yttrium fluoroselenide (space group P6̄m2), point defect As_Se, 5.56% As-doped
functional: DFT-PBEsol
net spin moment of the cell: 1 μB
largest spin moment on one atom: 0.409 μB

AgH3NBr (space group P21/m), C substituting for N, 1 in 12
functional: r2SCAN+D3(BJ)
net spin moment of the cell: 1 μB
largest spin moment on one atom: 0.138 μB

ZnGaAlSe₃Te (space group P1), point defect Sb_Te, sublattice concentration 1/5
functional: DFT (LDA)
net spin moment of the cell: 1 μB
largest spin moment on one atom: 0.672 μB

PbCo₂F₆ (space group P3̄1m), neutral point defect Coᵢ, supercell size: 27 atoms
functional: N12
net spin moment of the cell: 19 μB
largest spin moment on one atom: 2.565 μB

ordered Mg₀.₅Cd₀.₂₅Zn₀.₂₅S (space group P3m1), neutral point defect v_Zn (site 2 of 2), supercell size: 48 atoms
functional: optPBE-vdW
remark: doubtful: the moment doesn't fit the electron count, so bands are partly filled on this k-mesh
net spin moment of the cell: 1.753 μB
largest spin moment on one atom: 0.245 μB

KMg₄Sb₃ (space group P4/mmm), neutral point defect v_Sb (8-fold site), supercell size: 32 atoms
functional: v2-sregTM
remark: doubtful
net spin moment of the cell: 0.494 μB
largest spin moment on one atom: 0.007 μB

Li₁₇CoO₁₈ (space group C2), dopant pair: middle
functional: Hartree-Fock
net spin moment of the cell: 8 μB
largest spin moment on one atom: 2.813 μB

ordered In₀.₅Al₀.₅N (space group Pm), point defect C_N (site 3 of 8), sublattice concentration 1/16
functional: DFT (LDA)
net spin moment of the cell: 1 μB
largest spin moment on one atom: 0.463 μB

Si₂C₃ (space group Cm), point defect N_C (site 6 of 6), sublattice concentration 1/30
functional: DFT-PBEsol
remark: doubtful: the cell isn't fully relaxed
net spin moment of the cell: 0.972 μB
largest spin moment on one atom: 0.249 μB

SnBi₄S₇ (space group P3̄m1), point defect As_S (site 2 of 4), sublattice concentration 1/21
functional: r2SCAN+rVV10
net spin moment of the cell: 1 μB
largest spin moment on one atom: 0.179 μB

In4S3Se3 (space group Cm), P substituting for Se (site 2 of 3), 1 in 9
functional: DFT (LDA)
net spin moment of the cell: 0.966 μB
largest spin moment on one atom: 0.610 μB

GaAl2P3 (space group P3m1), neutral Ga vacancy (site 2 of 2), 48-atom cell
functional: PBEsol+SOC
remark: doubtful: the moment doesn't fit the electron count, so bands are partly filled on this k-mesh
net spin moment of the cell: 1.224 μB
largest spin moment on one atom: 0.235 μB
largest orbital moment on one atom, in size: 0.000 μB

MoVS₃Se (space group P3m1), neutral point defect Va_S (site 3 of 6), supercell size: 36 atoms
functional: HISS
remark: doubtful: the run may have ended in a false, metastable or unconverged electronic or spin state
net spin moment of the cell: 4.143 μB
largest spin moment on one atom: 1.185 μB

YFeC (space group P42/mmc), Sr substituting for Y, 1 in 8
functional: DFT-PBEsol
remark: doubtful
net spin moment of the cell: 9.285 μB

Sc2ZnO4 (space group Fd-3m), In substituting for Zn, 1 in 4
functional: hybrid DFT (HSE06)
remark: doubtful
net spin moment of the cell: 0.500 μB
largest spin moment on one atom: 0.102 μB

magnesium germanium arsenide (space group I4̄2d), point defect Ta_Ge, sublattice concentration 1/8
functional: AK13
net spin moment of the cell: 1 μB
largest spin moment on one atom: 0.772 μB